First-principles data

Crystal; Space group; System; Theory; Remark; Result
cubic scandium oxide; -; cobalt at an interstitial site; r²SCAN; -; "distance from the Co atom to its nearest neighbour, O (charge +4) 1.90 Å; distance from the Co atom to its nearest neighbour, O (charge +3) 1.95 Å; distance from the Co atom to its nearest neighbour, O (charge +2) 2.08 Å; distance from the Co atom to its nearest neighbour, O (charge +1) 2.13 Å; distance from the Co atom to its nearest neighbour, O (charge -1) 1.87 Å; distance from the Co atom to its nearest neighbour, O (charge -2) 1.85 Å"
ZrO2; P42/nmc; Co on Zr's site; r²SCAN; this charge state isn't settled; "distance from the Co atom to its nearest neighbour, O (charge +7) 1.71 Å; displacement of the Co atom from the lattice site (charge +7) 0.58 Å; distance from the Co atom to its nearest neighbour, O (charge +6) 1.76 Å; displacement of the Co atom from the lattice site (charge +6) 0.57 Å; distance from the Co atom to its nearest neighbour, O (charge +4) 1.78 Å; displacement of the Co atom from the lattice site (charge +4) 0.47 Å"